DFT results

According to DFT-r2SCAN, thallium bismuth sulfide (TlBiS2) [R-3m] has a shear modulus G of 24 GPa and a Young's modulus (Y) of 61 GPa.
According to DFT-r2SCAN, KThPt4 [R32] has a shear modulus G of 24 GPa and a Young's modulus (Y) of 64 GPa.
According to DFT-r2SCAN, Na4BeGaGe4O12(OH) [P1] has a shear modulus G of 22 GPa and a Young's modulus (Y) of 57 GPa.
According to DFT-PBEsol, BaSi2-type barium digermanide has a shear modulus G of 20 GPa and a Young's modulus (Y) of 49 GPa.
At the r²SCAN+rVV10 level, ordered AlSe0.25S0.75 [P63/mmc] shows a shear modulus G of 20 GPa and a Young's modulus (Y) of 50 GPa.
At the DFT-r2SCAN level, LaPdIn [P-62m] shows a shear modulus G of 24 GPa and a Young's modulus (Y) of 65 GPa.
At the r²SCAN+rVV10 level, zirconium silicon telluride (ZrSiTe) [P4/nmm] shows a shear modulus G of 44 GPa and a Young's modulus (Y) of 103 GPa.
According to DFT-r2SCAN, K2(NO2)(NO3) [Pmn21] has a shear modulus G of 6 GPa and a Young's modulus (Y) of 16 GPa.
At the DFT-r2SCAN level, YAl3S6 [P4/ncc] shows a shear modulus G of 23 GPa and a Young's modulus (Y) of 56 GPa.
According to DFT-r2SCAN, CsPd3GeSi [P-6m2] has a shear modulus G of 26 GPa and a Young's modulus (Y) of 71 GPa.
According to DFT-r2SCAN, Mn2CoSn3 [Cmmm] has a shear modulus G of 47 GPa and a Young's modulus (Y) of 114 GPa.
At the DFT-r2SCAN level, Li5Hf13N16 [P2/m] shows a shear modulus G of 165 GPa and a Young's modulus (Y) of 392 GPa.